Calculated properties

tetragonal titanium aluminide (TiAl) (space group P4/mmm), Ar at a vacancy trap on the Al sublattice, Ar with 4 Ti and 4 Al neighbors by r²SCAN (remark: run without spin, though r2SCAN would give the crystal moments) → shortest argon-titanium distance 2.54 angstrom, shortest argon-aluminum distance 3.01 angstrom, off-center displacement of Ar from the vacancy at the nearest ideal Al site 0.68 angstrom